Mn substituting for Mo at the coincidence interface of tetragonal MoSi2(110) with β-Si3N4(0001) (substituting on the most compressed Mo site, one solute atom per 0.53 nm², matched at 3:1 surface cells, rotated by 29.9°, Si3N4 strained by 3.1% and 2.8%) was studied in r2SCAN (remark: not checked against measurements; an idealized interface, with no sites tried inside the Si3N4), where its segregation energy from a substitutional site in bulk MoSi2 (negative if bound) equals -1.84 eV.